Calculated properties

Q: What does r2SCAN give for BiMoN$_3$ (Ama2, #40)?
A: The orientationally averaged effective hole mass (harmonic average) is 0.453 m_0.

Task: estimate the HSE06 result for V3InN (Cmcm).
Answer: average volume per atom 13.4 Å³/atom

Task: estimate the SevenNet-0 (machine-learned potential) result for RbIrF$_6$ (R$\bar{3}$m, #166).
Answer: min. optical phonon freq. at Γ (imag. as negative) -39.22 1/cm

Q: What does PBEsol give for TiAlS$_3$ (Pnma, #62)?
A: The heat of formation is -1.12 eV atom⁻¹.

Q: What does PET-OMAD-S (machine-learned potential) give for CoCuAl$_2$ (I4/mmm, #139) (-2% strain applied along the [110] axis)?
A: The average volume per atom is 12.0 Å³/atom.

Task: estimate the rev-vdW-DF2 result for Ge$_3$C$_2$ (I$\bar{4}$m2, #119).
Answer: theoretical energy gap 0.00 eV

Task: estimate the PBEsol result for NbCr$_3$Al$_2$C$_2$ (P3m1, #156).
Answer: average volume per atom 11.7 Å³/atom

Q: What does r2SCAN give for TaTiSi (P$\bar{6}$2m, #189)?
A: The density of states within about 0.2 eV of the Fermi energy is 0.766 states/eV per atom.

Task: estimate the WC result for Zr$_6$RuSi$_2$ (P$\bar{6}$2m, #189).
Answer: theoretical energy gap 0.00 eV

Task: estimate the MS-PBEl result for Mn$_4$Co$_2$GaSi (P$\bar{4}$m2, #115) (+2.4% biaxial strain in (001), no Poisson relaxation) (remark: doubtful).
Answer: density of states within about 0.2 eV of the Fermi energy 0.342 states/eV per atom, spin polarisation in the vicinity of the Fermi level 99.81 % and largest local magnetic moment (spin contribution) 3.100 μB

Task: estimate the PET-OMat-S+D3(BJ) (machine-learned potential) result for Al$_4$Se$_3$S (P3m1, #156).
Answer: average volume per atom 23.7 Å³/atom

Task: estimate the TASK result for KBi$_2$NbO$_6$ (C2/m, #12).
Answer: theoretical smallest direct gap 4.131 eV

Task: estimate the HSE06 result for Ag2CaSiS4 (Pmn21) (+3% biaxial strain in the (001) plane, other dimensions held).
Answer: theoretical smallest direct gap 3.110 eV and median optical transition energy E$_{med}$ 7.084 eV

Task: estimate the r2SCAN result for Ba$_2$SbBr (R$\bar{3}$m, #166).
Answer: theoretical energy gap 1.23 eV

Q: What does B1WC give for Y2ScInO6 (R-3)?
A: The optical absorption threshold at 10 per micron is 6.183 eV, the spectral reflectance at 589 nm is 10.79 %, the 589 nm refractive index is 1.978, the k (589 nm) is 0.000, the 193 nm refractive index is 2.966 and the k (193 nm) is 0.386.

Task: estimate the r2SCAN result for Ag$_2$ZnSiSe$_2$Te$_2$ (C2, #5) (lattice fixed to that of Ag$_2$CdSiSe$_2$Te$_2$).
Answer: electron effective mass m* 0.09 m_0

Task: estimate the PET-MAD-S 1.6 (machine-learned potential) result for La$_3$RuGa (Fmmm, #69) (shear strain of +3% between the [001] and [100] directions).
Answer: energy relative to the unstrained structure 0.891 meV per atom and tangential stress 0.369 GPa

Task: estimate the r2SCAN result for AgAuSn (F$\bar{4}$3m, #216).
Answer: average volume per atom 22.4 Å³/atom

Task: estimate the PBEsol result for HfMn$_2$Ni$_9$ (I4/mmm, #139) (ordered I4/mmm structure with 56% unlike-atom pairs).
Answer: heat of formation -0.21 eV atom⁻¹

Q: What does LDA give for Zn$_2$V$_2$Se$_3$S$_3$ (Pm, #6)?
A: The density of states within about 0.2 eV of the Fermi energy is 0.525 states/eV per atom, the spin polarisation in the vicinity of the Fermi level is 78.20 % and the largest local magnetic moment (spin contribution) is 1.147 μB.

Task: estimate the BEEF-vdW result for Ti$_6$PdSn (P$\bar{3}$, #147) (remark: doubtful: it includes the strain energy of another functional's geometry).
Answer: ΔE vs. Pm$\bar{3}$ order -22.07 meV per atom

Task: estimate the r2SCAN result for Hg$_5$Se$_3$Te$_2$ (Imm2, #44) (at p = 4 GPa).
Answer: dilatation ΔV/V -7.515 %

Q: What does PBEsol give for TiRh$_2$Ga (Fm$\bar{3}$m, #225)?
A: The average volume per atom is 13.9 Å³/atom.

Task: estimate the r2SCAN result for FeNi2Ga (Fm-3m) (spins parallel).
Answer: net magnetization 0.95 μB/atom
In the lab, FeNi2Ga (orthorhombic martensite) shows a saturation moment per atom of 0.792 μB (5 K).